Formula & Symmetry & Method & Mean distance from K to its 10 nearest neighbours [Å] \\
\hline
CsK$_{3}$H$_{4}$S$_{2}$Se$_{2}$ & P1 & DFT (r2SCAN) & 3.357 \\